First-principles data

| formula | symmetry | case | functional | remark | result |
|---|---|---|---|---|---|
| Zr5Ti3N8 | Cmm2 | Hf substituting for Zr (site 1 of 4), 1 in 10 | PET-MAD-S 1.6 (machine-learned potential) | - | ΔE_sub -0.1 eV |
| InNi₃Sn₂ | P6/mmm, no. 191 | substitutional Ga on the In site (GaIn), sublattice concentration 1/6 | PBEsol | - | N(E) within ~0.4 eV of EF 0.434 states/eV per atom |
| H₂K₂SSe | P1, no. 1 | - | PBEsol | - | formation energy per atom -0.7 eV/atom |
| Bi₃SSc₅ | P6₃/mcm, no. 193 | - | LDA | - | N(E) within ~0.4 eV of EF 0.822 states/eV per atom |
| AgNi₂Sn | Ama2, no. 40 | - | r2SCAN | - | N(E) within ~0.2 eV of EF 0.619 states/eV per atom |
| Pb₄SSe₂Te | C2/m, no. 12 | (001) slab, 14.2-Å-thick slab | PBEsol | - | conduction band minimum below the vacuum level 4.3 eV |
| CsCl-type RuTi | - | substitutional Rh on the Ti site (RhTi), sublattice concentration 1/16 | r2SCAN | - | ΔE_sub 2.7 eV |
| D03 triiron aluminide | - | substitutional Mo on the Al site (MoAl), sublattice concentration 1/8 | LDA | doubtful | N(E) within ~0.4 eV of EF 1.110 states/eV per atom; spin polarization near EF -16.51 %; net μ_spin per cell 44.41 μB; largest local spin magnetic moment μ_spin 2.435 μB |
| Co₃Fe₃Mn | Fmm2, no. 42 | substitutional Pt on the Fe site (PtFe) (site 1 of 3), with 8.33% platinum | PBEsol | - | N(E) within ~0.4 eV of EF 1.216 states/eV per atom; spin polarization near EF -20.33 %; net μ_spin per cell 52.64 μB; largest local spin magnetic moment μ_spin 2.630 μB |
| Ag₂GeSiTe₄ | Fmm2, no. 42 | substitutional Au on the Ge site (AuGe), sublattice concentration 1/4 | r²SCAN+D3(BJ) | doubtful | ΔE_sub 0.1 eV |
| S₂SeTe₂Zn₅ | R3m, no. 160 | - | PET-OMAD-S+D3(BJ) (machine-learned potential) | - | formation energy per atom -0.5 eV/atom |
| As₂Cu₂LiNaRb₂ | Pm, no. 6 | - | PBEsol | - | V/N 26 Å^3/atom |